DFT results

We ran r2SCAN+rVV10 on OsNb11 [No. 71] and found that its volume is 17.4 Å³/atom.

When Ga3CuPt2Mg3 [No. 189] is calculated with r2SCAN (remark: doubtful), the density of states within about 0.2 eV of the Fermi level is 0.372 states/eV per atom.

We ran vdW-DF-C09 on GaRuMg [No. 47] ((100)-plane biaxial strain: +2.4%) and found that its density of states within about 0.2 eV of the Fermi level is 0.697 states/eV per atom, its mean Fermi velocity is 4.072 10⁵ m/s, its energy relative to the unstrained cell is 9.299 meV/atom and its mean in-plane stress, positive in tension is 3.003 GPa.

We ran PET-OMAD-S (machine-learned potential) on CdPbSSe [No. 156] and found that its volume is 27.5 Å³/atom.

We ran r2SCAN on ordered K2Se0.5Te0.5 [No. 166] (in the unit cell of Rb4SeTe) and found that its calculated smallest direct gap is 2.131 eV.

When Sc3Si [Pm-3m] is calculated with HSE06, the calculated band gap is 0.00 eV.

When FrBr2 [No. 12] is calculated with HSE06, the energy of formation is -1.33 eV/atom.

When Y3As2Bi [No. 164] (+1.6% (0001) biaxial strain, out-of-plane dimension fixed) is calculated with PBEsol (remark: without LO-TO splitting), the top optical phonon is 191 cm-1.

We ran r2SCAN on ordered Zr1.5Ti0.5InC [No. 156] (remark: doubtful) and found that its electron-phonon coupling constant λ is 0.170.

We ran HSE06 on ScIn3GaN5 [R3m] (-2.25% biaxial strain in the (0001) plane) and found that its volume is 14.0 Å³/atom.

When lanthanum yttrium oxide [No. 156] (superlattice period 3 + 3) is calculated with PET-OMat-S (machine-learned potential), the volume is 15.2 Å³/atom.

We ran PET-OMat-S (machine-learned potential) on BaNi2Cu3 [P6/mmm] and found that its lowest optical phonon at the zone centre (negative if imaginary) is 83.39 cm⁻¹.